First-principles data

We ran r2SCAN+rVV10 on an NbOI2-type monolayer of ZrOF2 (relaxed from a polar start) (remark: not checked against measurements; it has no polar well; another form is lower than the polar one) and found that its thickness between the outermost atomic planes is 2.57 Å.